Computed values

HISS run on vacant O site near the boundary between non-crystalline SiO2 and non-crystalline InGaZnO4, 6.4 Å into the amorphous InGaZnO4 from interface 1, total charge +2, reaction: H in the O vacancy + H on a nearby anion → the vacancy + H2 (remark: one path at one site in one model; the reactants have a lower arrangement; not checked against measurements) finished: forward activation energy = 1.09 eV, reaction energy = 0.64 eV
r²SCAN+rVV10 run on SiO2 on biaxially strained Si0.75Ge0.25(001) (in-plane lattice constant of Si), Si dangling bond (backed by two Si and one Ge, a model of the Pb1 centre) near the interface, 1.0 Å into the Si0.75Ge0.25 from interface 1, total charge 0, reaction: Si• + HCl → Si-Cl + H (remark: one path at one site in one model; a route with other bond changes is lower; not checked against measurements) finished: forward activation energy = 1.59 eV, reverse activation energy = 0.28 eV
r²SCAN run on near-interface Ge dangling bond with three Ge back-bonds at GeO2/Ge(001), 0.9 Å into the Ge from interface 1, total charge +1, reaction: Ge-H + H in a bond of the channel → bare Ge + H2 (remark: one path at one site in one model; an end point may not be fully relaxed; more than one step, with one saddle converged; the reactants have a lower arrangement; a lower spin state wasn't relaxed; not checked against measurements) finished: forward activation energy = 1.01 eV
r²SCAN run on regular carbon-carbon bond close to the polar-face 4H-SiC/SiO2 interface in model 4, 1.1 Å into the 4H-SiC from interface 1, the Si face, (0001), of 4H-SiC against SiO2, total charge 0, reaction: C-C + HCl → C-Cl + H-C (remark: one path at one site in one model; not checked against measurements) finished: forward activation energy = 4.37 eV
HISS run on V_O near the interfaces of a HfO2/SiO2 bilayer on Si(001), 0.3 Å into the Si from interface 1, the upper (001) face of Si against SiO2, total charge 0, reaction: among the atoms of Si-Si + HCl, a step that breaks Si-Si, Hf-Cl and O-H and forms Si-H, Si-Cl and Si-H (remark: one path at one site in one model; a more direct path may be much lower; an end point may not be fully relaxed; more than one step, with one saddle converged; not checked against measurements) finished: forward activation energy = 2.10 eV
HISS run on near-interface regular Si-Si bond in Si4O5N2 on Si(001), 1.0 Å into the Si from interface 1, total charge 0, reaction: Si-Si + H2 → Si-H + H-Si (remark: one path at one site in one model; not checked against measurements) finished: forward activation energy = 2.34 eV, reverse activation energy = 1.93 eV, reaction energy = 0.41 eV
HSE run on Ga3≡N• dangling bond near the Si3N4/polar GaN interfaces, 0.8 Å into the GaN from interface 2, the N face, (000-1), of GaN against Si3N4, total charge 0, reaction: N• + H2 → N-H + H (remark: one path at one site in one model; the released atom ends up bonded, not free; the reactants have a lower arrangement; not checked against measurements) finished: forward activation energy = 0.24 eV
HSE run on threefold-coordinated Si with two O and one Si neighbours and an unpaired dangling bond, near the SiO2/Si(001) interface (model 2), 0.9 Å into the amorphous SiO2 from interface 1, total charge -1, reaction: Si-H + H in a bond of the channel → bare Si + H2 (remark: one path at one site in one model; the bonds that change differ from those named; an end point may not be fully relaxed; more than one step, with one saddle converged; this method missed its lab check) finished: forward activation energy = 1.21 eV